DFT results

Ca<sub>5</sub>Rh<sub>14</sub>B<sub>10</sub>(010) surface (space group Fmmm) | the study of adsorption in HSE06 (starting from r2SCAN's structures) | CO adsorption energy (HSE06): -2.718 eV